First-principles data

HSE06+SOC predicts that holes in ZnCdSe2 (space group #156) has a Seebeck coefficient at 300 K (doping 1e+18 per cm³) of 418 μV/K, a Seebeck coefficient at 300 K (doping 1e+19 per cm³) of 232 μV/K, a Seebeck coefficient at 300 K (doping 1e+20 per cm³) of 108 μV/K and a Seebeck coefficient at 300 K (doping 1e+21 per cm³) of 41 μV/K. r2SCAN meta-GGA predicts that Ag2SrBaS2F2 (space group #99) has a rms displacement at 298 K (S, c) of 0.105 Å, a rms displacement at 298 K (S, perpendicular to c) of 0.102 Å, a rms displacement at 298 K (F, c) of 0.111 Å and a rms displacement at 298 K (F, perpendicular to c) of 0.104 Å. r2SCAN meta-GGA predicts that strontium orthostannate (space group #55) (calculated at 300 K) has a cubic forces at classical thermal displacements percent of harmonic of 17, a four phonon percent of heat carrying phonons scattering of 5 and a tunnelling percent of conductivity of 3. r2SCAN meta-GGA predicts that NiWP (space group #189) has a plasma energy (a) of 2.9 eV and a plasma energy (c) of 3.0 eV. r2SCAN+rVV10 predicts that La2BaS4 (space group #62) (calculated at 300 K) has a lattice thermal conductivity (a) of 1.5 W/(m K), a lattice thermal conductivity (b) of 3.0 W/(m K) and a lattice thermal conductivity (c) of 1.6 W/(m K). r2SCAN meta-GGA gives NaBe4SbO7 (space group P63mc) (remark: signs depend on the cell's orientation) a piezoelectric stress coefficient (e15) of 0.14 C/m², a piezoelectric stress coefficient (e31) of 0.13 C/m² and a piezoelectric stress coefficient (e33) of -0.26 C/m². r2SCAN meta-GGA gives Be2TeS (space group I-42d) a rms displacement along one axis at 0 K (Be) of 0.068 Å, a rms displacement along one axis at 0 K (Te) of 0.035 Å and a rms displacement along one axis at 0 K (S) of 0.047 Å. r2SCAN meta-GGA gives In4NiCa (space group #63) a resistivity at 300 K (a) of 9.6 μΩ cm, a resistivity at 300 K (b) of 21 μΩ cm and a resistivity at 300 K (c) of 15 μΩ cm. r2SCAN meta-GGA predicts that CaTiN2 (space group P4/nmm) (remark: without LO-TO splitting) has a top optical phonon of 846 cm-1. r2SCAN meta-GGA gives strontianite (strontium carbonate) a rms displacement along one axis at 298 K (Sr) of 0.087 Å, a rms displacement along one axis at 298 K (C) of 0.086 Å and a rms displacement along one axis at 298 K (O) of 0.106 Å. r2SCAN meta-GGA gives SNGS (space group #150) a largest Pockels coefficient of 0.39 pm/V, a largest n3r of 2.29 pm/V and a largest n3r over the permittivity along the field of 0.19 pm/V. r2SCAN+SOC gives holes in zinc tetraphosphide (space group #92) (remark: The undoped crystal's own electrons and holes change the coefficient by 10 μV/K or more up to 10¹⁸ per cm³ at 900 K, and the second set's often at heavier doping and lower temperature too. Those values hang on the gap, and on giving electrons and holes the same relaxation time. r2SCAN usually makes a gap too narrow. HSE06 gives these bands a gap of 1.55 eV) a highest power factor over relaxation time (300 K) of 32 ×10¹⁰ W/(m K² s), a highest power factor over relaxation time (600 K) of 57 ×10¹⁰ W/(m K² s) and a highest power factor over relaxation time (900 K) of 72 ×10¹⁰ W/(m K² s). r2SCAN meta-GGA predicts that C14 MoBe2 (space group P63/mmc) has a vibrational free energy (50 K) of 77 meV/atom, a vibrational free energy (100 K) of 77 meV/atom, a vibrational free energy (200 K) of 72 meV/atom, a vibrational free energy (298 K) of 60 meV/atom, a vibrational free energy (600 K) of -9 meV/atom and a vibrational free energy (1000 K) of -154 meV/atom. r2SCAN+U predicts that MoU3K4O12 (space group #139) has a mean phonon frequency (K) of 128 cm-1, a mean phonon frequency (U) of 173 cm-1, a mean phonon frequency (Mo) of 195 cm-1 and a mean phonon frequency (O) of 333 cm-1. r2SCAN+SOC gives conduction-band electrons in Pt4SrAs6 (space group #15) (remark: The undoped crystal's own electrons and holes change the coefficient by 10 μV/K or more up to 10¹⁹ per cm³ at 600 K and up to 10¹⁹ at 900 K, and the second set's often at heavier doping and lower temperature too. Those values hang on the gap, and on giving electrons and holes the same relaxation time. r2SCAN usually makes a gap too narrow. HSE06 gives these bands a gap of 0.49 eV) a Seebeck coefficient at 900 K (doping 1e+18 per cm³) of -71 μV/K, a Seebeck coefficient at 900 K (doping 1e+19 per cm³) of -141 μV/K, a Seebeck coefficient at 900 K (doping 1e+20 per cm³) of -181 μV/K and a Seebeck coefficient at 900 K (doping 1e+21 per cm³) of -59 μV/K. r2SCAN+SOC gives holes in VTaCu6S8 (space group #115) (remark: The undoped crystal's own electrons and holes change the coefficient by 10 μV/K or more up to 10¹⁸ per cm³ at 900 K, and the second set's often at heavier doping and lower temperature too. Those values hang on the gap, and on giving electrons and holes the same relaxation time. r2SCAN usually makes a gap too narrow. HSE06 gives these bands a gap of 2.14 eV) a Seebeck coefficient at 900 K (doping 1e+18 per cm³) of 728 μV/K, a Seebeck coefficient at 900 K (doping 1e+19 per cm³) of 542 μV/K, a Seebeck coefficient at 900 K (doping 1e+20 per cm³) of 346 μV/K and a Seebeck coefficient at 900 K (doping 1e+21 per cm³) of 156 μV/K.